| crystal | symmetry | system | functional | calculated minimum direct energy gap [eV] | experimental value |
|---|---|---|---|---|---|
| galena (PbS) | Fm-3m | +1% biaxial strain in the (001) plane, other dimensions held | GW (G₀W₀@PBE) | 0.885 | unstrained PbS (rocksalt, Fm-3m): smallest direct gap = 0.41 eV (300 K, direct) |
| BaHfSn2O7 | Imma | - | HSE06 hybrid DFT | 3.798 | - |